First-principles data

V₄Mo (space group R-3m), 12 GPa | PET-OMAD-S (machine-learned potential) (remark: without LO-TO splitting) | highest optical phonon frequency at Γ 285 cm^-1
PNO (space group P3₂) | PBEsol (remark: without LO-TO splitting) | highest optical phonon frequency at Γ 1308 cm^-1
Al₄SnO₈ (space group C2/m) | PBEsol | mean atomic volume 10.6 Å3/atom
Sr₂Sc₂O₂S₃ (space group C2/m) | MACE-MPA-0+D3(BJ) (machine-learned potential) | lowest optical phonon frequency at Γ (imaginary shown as negative) 88.11 cm^-1
AuCuSc₂Te₄ (space group I-42m) | HISS | theoretical direct band gap 2.039 eV | harmonic average of the effective mass of holes over crystal directions 1.042 m_0
ZrTi2B6 (space group R-3m) | SCAN (remark: doubtful: it includes the strain energy of another functional's geometry) | formation energy per atom -1.04 eV atom⁻¹
HfCu2 (space group P6/mmm) | HSEsol | density of states N(E) averaged over approximately EF ± 0.2 eV 0.349 states/eV per atom | mean carrier speed at the Fermi energy 5.707 10⁵ m/s
CsRb₂Ir₃Se₆ (space group Cm) | r2SCAN (remark: doubtful) | harmonic average of the effective mass of holes over crystal directions 0.894 m_0
V₉Ti₂Re (space group Cmmm), +1% biaxial strain parallel to (010) | PBEsol | lowest optical phonon frequency at Γ (imaginary shown as negative) 134.4 cm^-1
galena (lead sulphide) (space group Fm-3m), +2% biaxial strain in (111), no Poisson relaxation | PBEsol | lowest optical phonon frequency at Γ (imaginary shown as negative) 22.77 cm^-1
Ge₃Se₄O₂ (space group P1), +2.4% biaxial strain in (010), no Poisson relaxation | GW (G0W0@r²SCAN) | theoretical direct band gap 2.772 eV
TaCuNi (space group P63/mmc) | PBEsol | formation energy per atom -0.08 eV atom⁻¹